Calculated properties

TiTa in Cmmm by PET-OMAD-S (machine-learned potential) => energy relative to the P-3m1 structure -81.59 meV/atom